Simulation summary

non-crystalline InGaZnO4, O atom (bonded to 3 In and 1 Ga; 3.11 Å from the defect) at interstitial H (charge +1; as a hydroxyl; nearest metals In at 2.4 Å, In at 2.6 Å, Ga at 2.9 Å, In at 3.0 Å and Ga at 3.1 Å); DFT (r2SCAN) (remark: such values missed their lab check; a learned potential made the glass); quadrupole coupling C_Q of ¹⁷O 1.94 MHz; field-gradient asymmetry η 0.45